With DFT-PBEsol, we obtain for beta-LiAl a volume of 16 Å³/atom.

With optB88-vdW, we obtain for AgLiO in P63/mmc a volume of 12 Å³/atom.

With PET-OMat-S (machine-learned potential), we obtain for Co3 Fe1 Ge1 Ni3 in P4mm, #99 (-2.4% [100] uniaxial strain) a volume of 11 Å³/atom.

Calculations on Ba2 O6 Pb1 Zr1 in P4/mmm, #123 (-2% [110] uniaxial strain) with PET-OMat-S+D3(BJ) (machine-learned potential) yield a volume of 15 Å³/atom.

With r2SCAN+D3(BJ), we obtain for Hf2 Se8 Ta1 Zr1 in P2/m, #10 (+1% [010] uniaxial strain) a volume of 24 Å³/atom.

With DFT-PBE, we obtain for Hf2 Ni3 Si4 in Cmce, #64 (+2% (001) biaxial strain) a volume of 14 Å³/atom.

Calculations on Fe1 Ni2 O6 Re1 in R3, #146 with PBE+U yield a volume of 11 Å³/atom.

With DFT (LDA), we obtain for Cl3 K5 S1 in P-62m, #189 a volume of 38 Å³/atom.

Calculations on Ge2 Nb1 Si2 Ti3 in Pmmm, #47 (P = 4 GPa) with r2SCAN+rVV10 yield a volume of 15 Å³/atom.

Calculations on S2 Sb2 Te1 in I41md, #109 with r2SCAN+D3(BJ) yield a volume of 32 Å³/atom.

With r2SCAN+rVV10, we obtain for Hf2 Se6 Zr1 in P-3m1, #164 a volume of 25 Å³/atom.

With PBE+U, we obtain for Fe2 O7 Si2 in C2/c, #15 a volume of 12 Å³/atom.

Calculations on ordered Sn0.375Ge0.625 in P3m1, #156 (-1% (0001) biaxial strain) with GFN1-xTB (tight binding) yield a volume of 27 Å³/atom.

With DFT-PBE, we obtain for B1 C12 Co1 P1 in Ima2, #46 a volume of 8 Å³/atom.

With SevenNet-l3i5 (machine-learned potential), we obtain for Cd1 Pb1 Te2 in R3m, #160 a volume of 42 Å³/atom.

Calculations on SrAl2ZrO6 in R32 with SevenNet-0 (machine-learned potential) yield a volume of 10 Å³/atom.

Calculations on ordered Mg0.875Zn0.125O in P2/m, #10 (-3% (010) biaxial strain) with rigid-ion Morse (force field) yield a volume of 9 Å³/atom.

With PET-MAD-S 1.6 (machine-learned potential), we obtain for As3 Ga4 N1 in P3m1, #156 a volume of 20 Å³/atom.

With PET-OMat-S (machine-learned potential), we obtain for As1 Na1 in P4/mmm, #123 a volume of 21 Å³/atom.

Calculations on Ir2 Ni1 Pt1 Si4 in Pm, #6 with DFT-PBEsol yield a volume of 14 Å³/atom.

Calculations on In1 N3 Sc2 in P4/mmm, #123 (+1.5% [001] uniaxial strain) with MACE-MPA-0 (machine-learned potential) yield a volume of 12 Å³/atom.

Calculations on Pb3 S2 Se1 in P-3m1, #164 (+0.75% [0001] uniaxial strain) with DFT-PBEsol yield a volume of 27 Å³/atom.

Calculations on B2 C1 Lu1 Ni2 in I4/mmm, #139 with DFT-PBEsol yield a volume of 10 Å³/atom.

Calculations on Al1 V1 Zn2 in P4/mmm, #123 (-3% (100) biaxial strain) with PET-MAD-S 1.6 (machine-learned potential) yield a volume of 13 Å³/atom.